compound	space group	system	method	remark	result
cubic O3Y2	-	B_i	DD-RSH-CAM	a lower state may be missing; the host's gap may be too wide; this method missed its lab check	(1+/0) thermodynamic transition level above the valence band edge 5.77 eV; (1+/0) thermodynamic transition level below the conduction band edge 1.31 eV; (0/1−) thermodynamic transition level above the valence band edge 6.12 eV; (0/1−) thermodynamic transition level below the conduction band edge 0.96 eV
3C-CSi	-	Mg_Si, most stable configuration of each charge state	r2SCAN meta-GGA	not checked against measurements	(1−/2−) thermodynamic transition level above the valence band edge 0.97 eV; pressure coefficient of the (-1/-2) charge transition level with respect to the valence band edge 2 meV/GPa; pressure derivative of the (-1/-2) level depth below the conduction-band minimum -5 meV/GPa
S at the Se site of monolayer PdSe2 in the pentagonal phase (free-standing)	-	-	r²SCAN+rVV10	the carrier is lower when delocalised; such values missed their lab check	(0/1−) thermodynamic transition level above the valence band edge 2.22 eV; (0/1−) thermodynamic transition level below the conduction band edge -0.61 eV; position of the 0/-1 defect transition level relative to E_vac -3.39 eV
Al7InN8	Cm	As_N, ordered-alloy cell, site 2a, Al coordination number 4, mean interatomic distance to these Al atoms 1.94 Å	DD-RSH-CAM	an unsure finite-size correction	(6+/2+) thermodynamic transition level above the valence band edge 0.61 eV; (6+/2+) thermodynamic transition level below the conduction band edge 4.62 eV
zeta-Nb2O5	-	H_i	DD-RSH-CAM	a lower state may be missing; not checked against measurements	(1+/0) thermodynamic transition level above the valence band edge 4.12 eV; (1+/0) thermodynamic transition level below the conduction band edge 0.84 eV; (0/1−) thermodynamic transition level above the valence band edge 4.67 eV; (0/1−) thermodynamic transition level below the conduction band edge 0.30 eV
V_Ge in free-standing phosphorene-like (puckered) monolayer GeSe	-	-	r²SCAN+rVV10	an unsure charge correction; such values missed their lab check	(2+/0) thermodynamic transition level above the valence band edge -0.49 eV; (2+/0) thermodynamic transition level below the conduction band edge 2.10 eV; position of the +2/0 defect transition level relative to E_vac -5.48 eV; (0/2−) thermodynamic transition level above the valence band edge 0.95 eV; (0/2−) thermodynamic transition level below the conduction band edge 0.66 eV; position of the 0/-2 defect transition level relative to E_vac -4.04 eV
FeSi-type RuSi	P2_13	Fe_i	r²SCAN with HSE06 band edges	an unsure finite-size correction; a lower state may be missing; spin-orbit coupling matters here, and is left out; less sure for a partly filled d or f shell; a charge may not be stable; this method missed its lab check	(1−/2−) thermodynamic transition level above the valence band edge 0.70 eV; (1−/2−) thermodynamic transition level below the conduction band edge 0.04 eV
GaN	-	Ag_i	HSE06 + a hydrogenic model with r²SCAN's band mass	a lower state may be missing; less sure for a partly filled d or f shell; the host's gap may be too narrow; this method missed its lab check	(1+/0) thermodynamic transition level above the valence band edge 3.19 eV; (1+/0) thermodynamic transition level below the conduction band edge 0.03 eV
sapphire (Al2O3)	-	Ag_Al	G0W0@r²SCAN + r²SCAN relaxation energies	less sure for a partly filled d or f shell; the host's gap may be too narrow; not converged with the cell's size; not checked against measurements	(2+/1+) thermodynamic transition level above the valence band edge 1.46 eV; (1−/2−) thermodynamic transition level above the valence band edge 4.38 eV
α-TeO2	P41212	As on O's site	DD-RSH-CAM	the host's gap may be too wide; this method missed its lab check	(3+/1−) thermodynamic transition level above the valence band edge 2.56 eV; (3+/1−) thermodynamic transition level below the conduction band edge 2.37 eV
WSi2N4 (monolayer, free-standing), defect: V_W	-	-	rev-vdW-DF2	such values missed their lab check	(0/1−) thermodynamic transition level above the valence band edge 0.96 eV; (0/1−) thermodynamic transition level below the conduction band edge 1.12 eV; position of the 0/-1 defect transition level relative to E_vac -4.39 eV; (1−/2−) thermodynamic transition level above the valence band edge 1.87 eV; (1−/2−) thermodynamic transition level below the conduction band edge 0.21 eV; position of the -1/-2 defect transition level relative to E_vac -3.48 eV
wurtzite BeO	-	Y_Be	r²SCAN with HSE06 band edges	an unsure finite-size correction; less sure for a partly filled d or f shell; the host's gap may be too narrow; the carriers probably lie mostly on the host's atoms; this method missed its lab check	(2−/3−) thermodynamic transition level above the valence band edge 9.00 eV; (2−/3−) thermodynamic transition level below the conduction band edge 0.56 eV
beta-N4Si3	P6_3/m	Ag_i	HSE06 hybrid DFT	a lower state may be missing; less sure for a partly filled d or f shell; a charge may not be stable; the host's gap may be too narrow; this method missed its lab check	(1+/0) thermodynamic transition level above the valence band edge 4.49 eV; (1+/0) thermodynamic transition level below the conduction band edge 1.27 eV; (0/1−) thermodynamic transition level above the valence band edge 4.68 eV; (0/1−) thermodynamic transition level below the conduction band edge 1.09 eV
zinc-blende GeSi	F-43m	Zn on Si's site	HSE06 hybrid DFT	may be too deep	(0/1−) thermodynamic transition level above the valence band edge 0.31 eV; (0/1−) thermodynamic transition level below the conduction band edge 0.79 eV; (1−/2−) thermodynamic transition level above the valence band edge 0.59 eV; (1−/2−) thermodynamic transition level below the conduction band edge 0.50 eV
O_i defect in amorphous In-Ga-Zn oxide, cation ratio In:Ga:Zn = 2:3:1	-	peroxide-type site, coordination in charge state 0: O_a (Ga 1.94 Å, In 2.12 Å), O_b (Ga 2.00 Å, In 2.61 Å)	HSE06 hybrid DFT	a learned potential made the glass; not checked against measurements, and a related check on crystals missed; one site in one model; includes a lasting rearrangement of the glass	(0/2−) thermodynamic transition level above the valence band edge 1.11 eV
GaInO4Zn	P2/m	nearest-neighbor Li_Zn–Si_Ga pair, ordered cation sublattice, most stable configuration taken separately for each charge state	HSE06 hybrid DFT	not checked against measurements	(1+/0) thermodynamic transition level above the valence band edge 0.44 eV; pressure coefficient of the (+1/0) charge transition level with respect to the valence band edge -23 meV/GPa; pressure derivative of the (+1/0) level depth below the conduction-band minimum 46 meV/GPa